DFT results

formula & system & method & remark & substitution energy (Ge taken from solid Ge, Si returned to solid Si) [eV] \\
\hline
Ge in place of one Si atom 5.1 Å below the Si-terminated C49-TiSi2(021) surface & axes a < c < b & r2SCAN+rVV10 on rescaled rev-vdW-DF2 geometries & the same calculation in rev-vdW-DF2 missed its lab check on pure metals; the real surface would probably be partly covered by its own adatoms & 0.27 \\